Computed values

Task: estimate the r2SCAN meta-GGA result for an O atom (bonded to 2 In, 1 Ga and 1 Zn; 3.52 Å from the defect) at interstitial H (charge +1; as a hydroxyl; nearest metals Ga at 2.4 Å, Zn at 2.4 Å, In at 3.1 Å, Ga at 3.3 Å and Ga at 3.3 Å) in InGaZnO4 (amorphous, low density, 5.24 g/cm³) (remark: not checked against measurements; a learned potential made the glass; without the cell's charged background, about 0.2 eV higher per unit of positive charge; with the core hole its sign may differ).
Answer: O 1s binding energy shift in the initial-state approximation, relative to the O mean in the pristine film 0.02 eV and initial-state O 1s core-level binding energy shift relative to the same atom in the defect-free structure 0.02 eV

Q: What does optB88-vdW//PBE0-D3(BJ) give for the gas-phase reaction Al(CH3CH(CH2)CH3)2(CH3O) → Al(CH3CH(CH2)CH3)(CH3O)(CH3) + CH3CHCH2 (remark: the same calculation in ωB97M-V missed its lab check)?
A: The Δ_rH(298 K) is 71.0 kJ mol⁻¹.